First-principles data

Calculations on HfZr3Sn2N2 (space group P3m1, no. 156) with BLYP (remark: doubtful) yield an average DOS within approximately ±0.4 eV of the Fermi level of 0.492 states/eV per atom.
With WC, we obtain for Ti8AgPdZn2 (space group I4/mmm, no. 139) an average DOS within approximately ±0.4 eV of the Fermi level of 0.786 states/eV per atom.
Calculations on Ag substituting for Ti in L12 TiIr3 (space group Pm-3m) (1 in 8) with r2SCAN yield an average DOS within approximately ±0.4 eV of the Fermi level of 0.795 states/eV per atom.
With HSE06, we obtain for a Li atom occupying a Zn lattice site (Li_Zn) in Ag5ZnSb (space group P4/mmm, no. 123) (1 of 4 replaced) an average DOS within approximately ±0.4 eV of the Fermi level of 0.317 states/eV per atom.
With r2SCAN, we obtain for a Si atom occupying a C lattice site (Si_C) (next to 3 Ti and 3 Zr) in Zr2Ti2VC5 (space group R-3m, no. 166) (1 of 20 replaced) an average DOS within approximately ±0.4 eV of the Fermi level of 0.258 states/eV per atom.
With r²SCAN+SOC, we obtain for In3GaSb4 (space group C2) an average DOS within approximately ±0.4 eV of the Fermi level of 0.397 states/eV per atom.
With HSE06, we obtain for Cr3Si-type Mo3Pt an average DOS within approximately ±0.4 eV of the Fermi level of 0.797 states/eV per atom.
With r2SCAN, we obtain for a La atom occupying a Ca lattice site (La_Ca) in Ca2RuZn3 (space group R-3m, no. 166) (1 of 8 replaced) an average DOS within approximately ±0.4 eV of the Fermi level of 0.510 states/eV per atom.
Calculations on Fe substituting for W in hexagonal WC (space group P-6m2) (1 in 18) with HSE06 (remark: doubtful: the average over energy may be far from the value at the Fermi level itself, and can even change the other way) yield an average DOS within approximately ±0.4 eV of the Fermi level of 0.096 states/eV per atom.
Calculations on W substituting for Ta in HfZrTa2Ge2 (space group I4mm) (1 in 10) with r2SCAN yield an average DOS within approximately ±0.4 eV of the Fermi level of 0.374 states/eV per atom.
Calculations on Y3Ru3Ga8 (space group C2/m, no. 12) with optB88-vdW yield an average DOS within approximately ±0.4 eV of the Fermi level of 0.527 states/eV per atom.
Calculations on a neutral Nb-on-Mo antisite defect (Nb_Mo) in Nb4MoCN4 (space group P3m1, no. 156) (supercell size: 40 atoms) with r2SCAN yield an average DOS within approximately ±0.4 eV of the Fermi level of 0.189 states/eV per atom.